Calculated properties

With DFT (r2SCAN), we obtain for monazite PrPO4 an average on-site IFC (Pr) of 203 N/m, an average on-site IFC (P) of 1014 N/m and an average on-site IFC (O) of 334 N/m.
Calculations on tetragonal Ag2BeSnS4 (I-42m) with DFT (r2SCAN) yield a first moment of the normalized silver partial phonon density of states of 67 1/cm, a first moment of the normalized beryllium partial phonon density of states of 444 1/cm, a first moment of the normalized tin partial phonon density of states of 142 1/cm and a first moment of the normalized sulfur partial phonon density of states of 254 1/cm.